{"compound": "monoclinic (P21/c) Hf₀.₅Zr₀.₅O₂ with Y on 6.25% of cation sites and F on 3.12% of anion sites", "system": "zero stress, one Hf₁₅Zr₁₅Y₂O₆₂F₂ special quasirandom structure (SQS)", "method": "r2SCAN+rVV10", "remark": "not checked against measurements", "short lattice constant of the pseudocubic cell [Å]": 5.140, "middle pseudocubic lattice parameter [Å]": 5.218, "longest cell edge in the pseudocubic setting [Å]": 5.298}
{"compound": "P42/nmc-phase ZrO₂ (tetragonal)", "system": "pinned to the (111) surface mesh of the polar phase at +1% biaxial strain, own lowest-energy film orientation", "method": "r2SCAN+rVV10", "remark": "not checked against measurements", "short lattice constant of the pseudocubic cell [Å]": 5.096, "middle pseudocubic lattice parameter [Å]": 5.097, "longest cell edge in the pseudocubic setting [Å]": 5.229}
{"compound": "Be-substituted Pbca ZrO₂ (antipolar orthorhombic), Be/(all cations) = 3.12%, compensating O vacancy site fraction = 1.56%", "system": "zero stress, one Zr₃₁BeO₆₃ special quasirandom structure (SQS)", "method": "r2SCAN", "remark": "not checked against measurements", "short lattice constant of the pseudocubic cell [Å]": 5.033, "middle pseudocubic lattice parameter [Å]": 5.110, "longest cell edge in the pseudocubic setting [Å]": 5.278}
{"compound": "tetragonal (P42/nmc) ZrO2 with Al on 6.25% of the cation sites, Ce on 3.12% of the cation sites and compensating vacancies on 1.56% of the O sites", "system": "stress-free, one quasi-random Zr29Al2CeO63 cell", "method": "LDA", "remark": "not checked against measurements", "short lattice constant of the pseudocubic cell [Å]": 5.047, "middle pseudocubic lattice parameter [Å]": 5.047, "longest cell edge in the pseudocubic setting [Å]": 5.071}
{"compound": "antipolar orthorhombic (Pbca) HfO2 with Sn on 3.12% of the cation sites and uncompensated vacancies on 3.12% of the O sites", "system": "stress-free, one quasi-random Hf31SnO62 cell", "method": "LDA", "remark": "not checked against measurements", "short lattice constant of the pseudocubic cell [Å]": 4.942, "middle pseudocubic lattice parameter [Å]": 5.009, "longest cell edge in the pseudocubic setting [Å]": 5.178}
{"compound": "tetragonal (P42/nmc) ZrO2 with La on 6.25% of the cation sites and compensating vacancies on 1.56% of the O sites", "system": "clamped to the polar phase's (001) plane at -2% biaxial strain, in its own lowest orientation, one quasi-random Zr30La2O63 cell", "method": "r2SCAN", "remark": "not checked against measurements; the tetragonal cell is distorted, and is tetragonal only on average", "short lattice constant of the pseudocubic cell [Å]": 4.997, "middle pseudocubic lattice parameter [Å]": 5.211, "longest cell edge in the pseudocubic setting [Å]": 5.298}
{"compound": "Y+P co-substituted Hf₀.₅Zr₀.₅O₂ with the tetragonal P42/nmc structure (cation-site fractions: 9.38% Y, 9.38% P)", "system": "zero stress, one Hf₁₃Zr₁₃Y₃P₃O₆₄ special quasirandom structure (SQS)", "method": "LDA", "remark": "not checked against measurements; the tetragonal cell is distorted, and is tetragonal only on average", "short lattice constant of the pseudocubic cell [Å]": 5.033, "middle pseudocubic lattice parameter [Å]": 5.075, "longest cell edge in the pseudocubic setting [Å]": 5.122}
{"compound": "monoclinic (P21/c) ZrO₂ with La on 6.25% and Ga on 6.25% of cation sites and compensating vacancies on 3.12% of O sites", "system": "zero stress, one Zr₂₈La₂Ga₂O₆₂ special quasirandom structure (SQS)", "method": "LDA", "remark": "not checked against measurements", "short lattice constant of the pseudocubic cell [Å]": 5.098, "middle pseudocubic lattice parameter [Å]": 5.171, "longest cell edge in the pseudocubic setting [Å]": 5.255}
{"compound": "Ga-substituted Pbca Hf₀.₅Zr₀.₅O₂ (antipolar orthorhombic), Ga/(all cations) = 6.25%, compensating O vacancy site fraction = 1.56%", "system": "in-plane cell vectors of the polar phase's (111) plane scaled by 0% biaxial strain, own orientation of lowest energy, one special quasi-random Hf₁₅Zr₁₅Ga₂O₆₃ cell", "method": "PBEsol", "remark": "not checked against measurements", "short lattice constant of the pseudocubic cell [Å]": 4.995, "middle pseudocubic lattice parameter [Å]": 5.062, "longest cell edge in the pseudocubic setting [Å]": 5.218}
{"compound": "Cr-substituted Pbca ZrO₂ (antipolar orthorhombic), Cr/(all cations) = 12.5%, compensating O vacancy site fraction = 3.12%", "system": "zero stress, one Zr₂₈Cr₄O₆₂ special quasirandom structure (SQS)", "method": "PBEsol", "remark": "not checked against measurements", "short lattice constant of the pseudocubic cell [Å]": 5.015, "middle pseudocubic lattice parameter [Å]": 5.036, "longest cell edge in the pseudocubic setting [Å]": 5.193}
{"compound": "Ce-doped t-HfO₂ (P42/nmc, 12.5% Ce on cation sites)", "system": "in-plane cell vectors of the polar phase's (111) plane scaled by 0% biaxial strain, own orientation of lowest energy, one special quasi-random Hf₂₈Ce₄O₆₄ cell", "method": "r2SCAN+rVV10", "remark": "not checked against measurements; the tetragonal cell is distorted, and is tetragonal only on average", "short lattice constant of the pseudocubic cell [Å]": 5.116, "middle pseudocubic lattice parameter [Å]": 5.129, "longest cell edge in the pseudocubic setting [Å]": 5.186}
{"compound": "tetragonal HfO₂ (P42/nmc) whose cation sites are 6.25% La and 3.12% Ce and whose O sites are 1.56% vacant for charge compensation", "system": "zero stress, one Hf₂₉La₂CeO₆₃ special quasirandom structure (SQS)", "method": "LDA", "remark": "not checked against measurements; the tetragonal cell is distorted, and is tetragonal only on average", "short lattice constant of the pseudocubic cell [Å]": 5.066, "middle pseudocubic lattice parameter [Å]": 5.080, "longest cell edge in the pseudocubic setting [Å]": 5.106}
{"compound": "Ce-doped t-ZrO₂ (P42/nmc, 12.5% Ce on cation sites)", "system": "in-plane cell vectors of the polar phase's (001) plane scaled by +2% biaxial strain, own orientation of lowest energy, one special quasi-random Zr₂₈Ce₄O₆₄ cell", "method": "LDA", "remark": "not checked against measurements; the tetragonal cell is distorted, and is tetragonal only on average", "short lattice constant of the pseudocubic cell [Å]": 5.123, "middle pseudocubic lattice parameter [Å]": 5.169, "longest cell edge in the pseudocubic setting [Å]": 5.348}
{"compound": "HfO₂ in the tetragonal P42/nmc structure with Cr replacing 12.5% of the cations, charge-balanced by vacancies on 3.12% of the O sites", "system": "zero stress, one Hf₂₈Cr₄O₆₂ special quasirandom structure (SQS)", "method": "r2SCAN", "remark": "not checked against measurements; the tetragonal cell is distorted, and is tetragonal only on average", "short lattice constant of the pseudocubic cell [Å]": 5.038, "middle pseudocubic lattice parameter [Å]": 5.077, "longest cell edge in the pseudocubic setting [Å]": 5.127}
{"compound": "Hf₀.₅Zr₀.₅O₂ in the tetragonal P42/nmc structure with Sr replacing 6.25% of the cations, charge-balanced by vacancies on 3.12% of the O sites", "system": "in-plane cell vectors of the polar phase's (001) plane scaled by -2% biaxial strain, own orientation of lowest energy, one special quasi-random Hf₁₅Zr₁₅Sr₂O₆₂ cell", "method": "LDA", "remark": "not checked against measurements; the tetragonal cell is distorted, and is tetragonal only on average", "short lattice constant of the pseudocubic cell [Å]": 4.902, "middle pseudocubic lattice parameter [Å]": 5.115, "longest cell edge in the pseudocubic setting [Å]": 5.157}
{"compound": "Al+W co-substituted Hf₀.₅Zr₀.₅O₂ with the tetragonal P42/nmc structure (cation-site fractions: 6.25% Al, 3.12% W)", "system": "zero stress, one Zr₁₅Hf₁₄Al₂WO₆₄ special quasirandom structure (SQS)", "method": "PBEsol", "remark": "not checked against measurements; the tetragonal cell is distorted, and is tetragonal only on average", "short lattice constant of the pseudocubic cell [Å]": 5.045, "middle pseudocubic lattice parameter [Å]": 5.047, "longest cell edge in the pseudocubic setting [Å]": 5.219}
{"compound": "monoclinic P21/c ZrO₂ with 6.25% cation-site Sc doping and 1.56% of O sites vacant for charge compensation", "system": "in-plane cell vectors of the polar phase's (001) plane scaled by +1% biaxial strain, own orientation of lowest energy, one special quasi-random Zr₃₀Sc₂O₆₃ cell", "method": "r2SCAN", "remark": "not checked against measurements", "short lattice constant of the pseudocubic cell [Å]": 5.121, "middle pseudocubic lattice parameter [Å]": 5.274, "longest cell edge in the pseudocubic setting [Å]": 5.329}
{"compound": "monoclinic (P21/c) Hf0.5Zr0.5O2 with Al on 12.5% of the cation sites and F on 6.25% of the anion sites", "system": "stress-free, one quasi-random Hf14Zr14Al4O60F4 cell", "method": "PBEsol", "remark": "not checked against measurements", "short lattice constant of the pseudocubic cell [Å]": 5.074, "middle pseudocubic lattice parameter [Å]": 5.114, "longest cell edge in the pseudocubic setting [Å]": 5.317}
{"compound": "antipolar o-ZrO₂ (Pbca) containing 6.25% La and 6.25% Gd on a cation basis plus compensating V_O on 3.12% of the O sublattice", "system": "zero stress, one Zr₂₈La₂Gd₂O₆₂ special quasirandom structure (SQS)", "method": "PBEsol", "remark": "not checked against measurements", "short lattice constant of the pseudocubic cell [Å]": 5.130, "middle pseudocubic lattice parameter [Å]": 5.144, "longest cell edge in the pseudocubic setting [Å]": 5.255}
{"compound": "HfO₂ (polar orthorhombic Pca2₁) doped with Mg on 3.12% of the cation sublattice and charge-balanced by vacancies on 1.56% of O sites", "system": "in-plane cell vectors of the polar phase's (111) plane scaled by -3% biaxial strain, own orientation of lowest energy, one special quasi-random Hf₃₁MgO₆₃ cell", "method": "r2SCAN", "remark": "not checked against measurements", "short lattice constant of the pseudocubic cell [Å]": 4.984, "middle pseudocubic lattice parameter [Å]": 5.024, "longest cell edge in the pseudocubic setting [Å]": 5.171}
{"compound": "tetragonal (P42/nmc) Hf0.5Zr0.5O2 with La on 6.25% of the cation sites and compensating vacancies on 1.56% of the O sites", "system": "clamped to the polar phase's (111) plane at -3% biaxial strain, in its own lowest orientation, one quasi-random Hf15Zr15La2O63 cell", "method": "LDA", "remark": "not checked against measurements; the tetragonal cell is distorted, and is tetragonal only on average", "short lattice constant of the pseudocubic cell [Å]": 5.092, "middle pseudocubic lattice parameter [Å]": 5.107, "longest cell edge in the pseudocubic setting [Å]": 5.234}
{"compound": "antipolar o-HfO₂ (Pbca) containing 12.5% La and 6.25% Ge on a cation basis plus compensating V_O on 3.12% of the O sublattice", "system": "zero stress, one Hf₂₆La₄Ge₂O₆₂ special quasirandom structure (SQS)", "method": "r2SCAN", "remark": "not checked against measurements", "short lattice constant of the pseudocubic cell [Å]": 5.087, "middle pseudocubic lattice parameter [Å]": 5.143, "longest cell edge in the pseudocubic setting [Å]": 5.279}
{"compound": "non-polar orthorhombic (Pbcn) HfO2 with N on 9.38% of the anion sites and compensating vacancies on 4.69% of the O sites", "system": "variable-cell relaxation to zero stress, Hf₃₂O₅₅N₆ supercell", "method": "r2SCAN", "remark": "not checked against measurements", "short lattice constant of the pseudocubic cell [Å]": 4.987, "middle pseudocubic lattice parameter [Å]": 5.242, "longest cell edge in the pseudocubic setting [Å]": 5.685}
{"compound": "antipolar orthorhombic (Pbca) Hf₀.₅Zr₀.₅O₂ doped with 6.25 cat.% Ge", "system": "in-plane cell vectors of the polar phase's (001) plane scaled by +3% biaxial strain, own orientation of lowest energy, one special quasi-random Hf₁₅Zr₁₅Ge₂O₆₄ cell", "method": "r2SCAN+rVV10", "remark": "not checked against measurements", "short lattice constant of the pseudocubic cell [Å]": 4.875, "middle pseudocubic lattice parameter [Å]": 5.168, "longest cell edge in the pseudocubic setting [Å]": 5.436}